DFT results

compound; space group; case; functional; remark; result
Pd9Au2Ag; No. 123; -; HSE06; -; density of states N(E) averaged over approximately E_F ± 0.4 eV 0.761 states/eV per atom
CuAgIn2Sb2S8; Imm2; -; HSE06; -; "density of states N(E) averaged over approximately E_F ± 0.4 eV 0.253 states/eV per atom; alloy formation enthalpy from the Imma parent compounds AgInSbS4 and CuInSbS4 4.948 meV atom⁻¹"
Ge2Te3; -; Al substituting for Ge (4-fold site) in a sheet, 3.57% Al; PBEsol; -; density of states N(E) averaged over approximately E_F ± 0.4 eV 0.419 states/eV per atom
Hf2Zr2NbS10; No. 156; neutral hafnium monovacancy (site 2 of 2), supercell of 45 atoms; HSE06+D3(BJ); doubtful: the cells may differ in a second way, such as a distortion that only some of them made, so their differences needn't come from the stated change; density of states N(E) averaged over approximately E_F ± 0.4 eV 0.047 states/eV per atom
Ba3LaAu4; P4/mmm; Ag substituting for Au (8-fold site), 1 in 16; HSE06; -; density of states N(E) averaged over approximately E_F ± 0.4 eV 0.666 states/eV per atom
Zr3SSe3Te2; No. 156; scandium-on-zirconium substitution (site 3 of 3), site fraction 1/12; HSE06+D3(BJ); -; density of states N(E) averaged over approximately E_F ± 0.4 eV 0.128 states/eV per atom
Sr6Cu5AgZn6; No. 174; -; BEEF-vdW; -; density of states N(E) averaged over approximately E_F ± 0.4 eV 0.592 states/eV per atom
D022 VAl3; I4/mmm; -; r2SCAN+SOC; -; density of states N(E) averaged over approximately E_F ± 0.4 eV 0.250 states/eV per atom
ZrTi2Fe3; No. 123; cobalt-on-iron substitution (next to 6 Fe, 4 Ti and 4 Zr), site fraction 1/12; PBEsol; -; "density of states N(E) averaged over approximately E_F ± 0.4 eV 0.631 states/eV per atom; spin polarisation in the vicinity of the Fermi level 6.22 %; largest atomic spin magnetic moment 0.547 μ_B"
KSrNb2O6; No. 65; carbon-on-oxygen substitution (site 1 of 2), site fraction 1/18; HSE03; -; density of states N(E) averaged over approximately E_F ± 0.4 eV 0.126 states/eV per atom
Y8SiBi3Te4; No. 166; neutral tellurium monovacancy (site 1 of 2), supercell of 32 atoms; r2SCAN+SOC; -; density of states N(E) averaged over approximately E_F ± 0.4 eV 0.438 states/eV per atom
L10 NiPt; -; silver-on-nickel substitution, site fraction 1/16; r2SCAN; -; "density of states N(E) averaged over approximately E_F ± 0.4 eV 1.001 states/eV per atom; spin polarisation in the vicinity of the Fermi level -59.34 %; total spin moment m_s of the cell 19.89 μ_B; largest atomic spin magnetic moment 1.027 μ_B"
AuCu4Sn; F-43m; neutral Au vacancy, 24-atom cell; HSE06; -; density of states N(E) averaged over approximately E_F ± 0.4 eV 0.314 states/eV per atom
alpha-TiCr2; -; -; r2SCAN+rVV10; -; density of states N(E) averaged over approximately E_F ± 0.4 eV 0.584 states/eV per atom
TiNb2As; No. 1; neutral niobium monovacancy (14-fold site), supercell of 32 atoms; HSE06; -; density of states N(E) averaged over approximately E_F ± 0.4 eV 0.587 states/eV per atom
Nb2CuCS2; No. 156; tin-on-niobium substitution (3-fold site), site fraction 1/8; r2SCAN; -; density of states N(E) averaged over approximately E_F ± 0.4 eV 0.238 states/eV per atom
AuAgIn; No. 107; neutral silver antisite on the gold site, supercell of 27 atoms; r2SCAN; -; density of states N(E) averaged over approximately E_F ± 0.4 eV 0.312 states/eV per atom
TaMo2ReSe8; No. 25; -; r2SCAN+rVV10; -; "density of states N(E) averaged over approximately E_F ± 0.4 eV 0.387 states/eV per atom; spin polarisation in the vicinity of the Fermi level 5.19 %; largest atomic spin magnetic moment 0.309 μ_B"
TaWMoP3; No. 187; zirconium-on-tantalum substitution (site 1 of 2), site fraction 1/6; SCAN+rVV10; -; density of states N(E) averaged over approximately E_F ± 0.4 eV 0.403 states/eV per atom
Zr4InGe; No. 124; -; HSE06; -; density of states N(E) averaged over approximately E_F ± 0.4 eV 0.653 states/eV per atom
Ti4InGeN2; No. 187; sulfur-on-nitrogen substitution, site fraction 1/8; PBEsol; -; density of states N(E) averaged over approximately E_F ± 0.4 eV 0.591 states/eV per atom
Mg6LaCu2; No. 123; -; r2SCAN+rVV10; doubtful: the k-mesh, or the interpolation on it, may be too coarse; density of states N(E) averaged over approximately E_F ± 0.4 eV 0.530 states/eV per atom
HfTi4NbN6; No. 6; tin-on-titanium substitution (site 4 of 4), site fraction 1/8; HSE06; -; density of states N(E) averaged over approximately E_F ± 0.4 eV 0.258 states/eV per atom
Cu11Ga3; Pm; In substituting for Ga (site 1 of 2), 1 in 6; r2SCAN; -; density of states N(E) averaged over approximately E_F ± 0.4 eV 0.287 states/eV per atom